formula, symmetry, case, method, magnetic moment on the Ir atom [μB], defect relaxation volume [Å³], minimum Ir-Ta distance [angstrom], minimum Ir-Al distance [angstrom]
Ta2AlC, "P63/mmc, no. 194", Ir-on-C substitution (Ir_C), r²SCAN, 0, 24.7, 2.32, 2.89